DFT results

Compound	Symmetry	System	Functional	Remark	Result
KLaTe$_{2}$	#166	-	r²SCAN	-	heat of formation -1.77 eV atom⁻¹
Ba2SrMgS4	P2/m	-	HSE06	-	calculated electronic band gap 3.02 eV
N$_{3}$TiWZr	#174	-	MACE-MPA-0 (machine-learned potential)	-	Voigt–Reuss–Hill shear modulus 114.3 GPa; E$_{VRH}$ 304.5 GPa; C$_{11}$ 468.6 GPa; C$_{12}$ 210.1 GPa; C$_{13}$ 187.4 GPa; C$_{33}$ 637.3 GPa
YAlCO	P63mc	-	HSE12s	-	calculated electronic band gap 2.20 eV
Cd3Hg2Se2Te3	R3m	-	Stillinger-Weber (force field)	-	lowest Γ-point phonon frequency excluding acoustic modes (imaginary reported as negative) 26.66 cm-1
Au$_{2}$Ba$_{3}$Br$_{2}$O$_{4}$Sr	#8	on the lattice of Ba3SrAu2O4I2	HSE06	-	calculated E$_{g}$^dir 3.653 eV
SrY2Te4	P2/m	-	r²SCAN	-	CBM effective mass 0.39 m_0
CoMo$_{3}$Rh$_{2}$	#187	at 2 GPa	PBEsol	-	V/N 13.7 Å^3/atom
CNNb$_{2}$	#36	-	PBEsol	-	heat of formation -0.80 eV atom⁻¹
Ca$_{2}$LaS$_{3}$	#164	-	PBEsol	without LO-TO splitting	maximum zone-center phonon frequency (no LO-TO splitting) 300 cm-1
AgCl$_{6}$Ta	#148	-	HISS	-	V/N 26.3 Å^3/atom
CdMg$_{4}$S$_{2}$Se$_{3}$	#160	-	PBEsol	-	V/N 25.1 Å^3/atom
Ag$_{2}$As$_{2}$GeSn	#1	-	MACE-MPA-0 (machine-learned potential)	-	lowest Γ-point phonon frequency excluding acoustic modes (imaginary reported as negative) 33.18 cm-1
HfZrV2Si2	I4mm	-	vdW-DF-cx	doubtful: it includes the strain energy of another functional's geometry	heat of formation -0.76 eV atom⁻¹
GeIn$_{2}$Ni$_{3}$	#191	-	SevenNet-0 (machine-learned potential)	-	lowest Γ-point phonon frequency excluding acoustic modes (imaginary reported as negative) 71.11 cm-1
La2InGa3Al4	Amm2	-	vdW-DF3-opt2	-	calculated electronic band gap 0.00 eV